First-principles data

According to r2SCAN+rVV10 with HSE06 band edges, O on Bi's site in Ba2CaBi2 in Cmc21 (site 4a at 0 0.18 0.74) has an unpaired electron number in the q = +1 state of 0.00 and an unpaired electron number in the q = 0 state of 1.
At the r2SCAN level, the (11-20) surface of Yb3AuIn3Ge2 (ytterbium gold indium germanide) in P-62m (terminated by a half-occupied layer of In over In) shows a work function φ of 3.9 eV.